Simulation summary

Q: What does LAK on r²SCAN geometries give for an O atom (bonded to 1 In, 1 Ga and 1 Zn at 1.82 to 2.04 Å) in amorphous phase of InGaZnO₄ (270 K/ps quench) (defect-free, quenched sample 3) (remark: such values missed their lab check; a learned potential made the glass)?
A: The quadrupole coupling C_Q of ¹⁷O is 5.36 MHz.

Q: What does LAK on r²SCAN geometries give for an O atom (bonded to 2 In and 1 Ga; 2.95 Å from the defect) at interstitial H (charge -1; as H on metal; nearest metals Zn at 1.6 Å, In at 1.8 Å, In at 3.2 Å, In at 3.4 Å and Ga at 3.5 Å) in amorphous InGaZnO_x (In/Ga/Zn molar ratio 2/1/1) (remark: such values missed their lab check; a learned potential made the glass; usually not the lowest form at this charge; includes a lasting rearrangement of the glass)?
A: The quadrupole coupling C_Q of ¹⁷O is 5.31 MHz.

Q: What does LAK on r²SCAN geometries give for an O atom (bonded to 1 Ga and 2 Zn at 1.84 to 2.01 Å) in amorphous oxide of Ga and Zn in the atomic ratio 2:1 (defect-free, quenched sample 2) (remark: such values missed their lab check; a learned potential made the glass)?
A: The quadrupole coupling C_Q of ¹⁷O is 4.31 MHz.

Task: estimate the r2SCAN result for an O atom (bonded to 1 In and 3 Zn; 3.23 Å from the defect) at an O vacancy holding two H (charge +2; as one H on metal and a hydroxyl; the missing O was bonded to 2 In and 2 Zn; nearest metals Zn at 1.8 Å, Zn at 2.3 Å, In at 2.5 Å, In at 2.6 Å and Zn at 2.8 Å) in amorphous oxide of In and Zn in the atomic ratio 1:3 (remark: such values missed their lab check; a learned potential made the glass).
Answer: quadrupole coupling C_Q of ¹⁷O -1.77 MHz and field-gradient asymmetry η 0.40

Q: What does r²SCAN with semicore states give for an O atom (bonded to 3 In at 2.05 to 2.18 Å) in amorphous In-Ga-Zn oxide (In:Ga:Zn = 4:1:1) (defect-free, quenched sample 3) (remark: such values missed their lab check; a learned potential made the glass)?
A: The quadrupole coupling C_Q of ¹⁷O is 3.43 MHz.

Q: What does LAK on r²SCAN geometries give for an O atom (bonded to 2 Ga and 1 Zn at 1.83 to 2.00 Å) in amorphous InGaZnO_x (In/Ga/Zn molar ratio 1/3/2) (defect-free, quenched sample 4) (remark: such values missed their lab check; a learned potential made the glass)?
A: The quadrupole coupling C_Q of ¹⁷O is 5.24 MHz.

Q: What does LAK on r²SCAN geometries give for an O atom (bonded to 3 In; 3.77 Å from the defect) at an O vacancy (charge 0; the missing O was bonded to 2 In and 1 Zn; nearest metals Zn at 1.7 Å, In at 1.7 Å, In at 2.1 Å, In at 3.2 Å and In at 3.4 Å) in amorphous oxide of In and Zn in the atomic ratio 1:1 (remark: such values missed their lab check; a learned potential made the glass)?
A: The quadrupole coupling C_Q of ¹⁷O is 4.94 MHz.

Task: estimate the HSE06 on r²SCAN geometries result for an O atom (bonded to 1 Ga and 2 Zn; 3.86 Å from the defect) at an O vacancy holding two H (charge +2; as one H on metal and a hydroxyl; the missing O was bonded to 2 In and 2 Zn; nearest metals Zn at 1.8 Å, In at 2.1 Å, In at 2.4 Å, Zn at 3.0 Å and Ga at 3.4 Å) in amorphous InGaZnO_x (In/Ga/Zn molar ratio 1/1/2) (remark: such values missed their lab check; a learned potential made the glass).
Answer: quadrupole coupling C_Q of ¹⁷O 4.68 MHz